Calculated properties

At the DFT (r2SCAN) level, the Cd_Ga–S_P center in zinc-blende gallium phosphide (F4̄3m) (charge 0, atom: Cd with 3 P at 2.48 Å and 1 S at 2.61 Å, part of the defect) shows a Bader charge of Cd (ground state) of 0.63 e.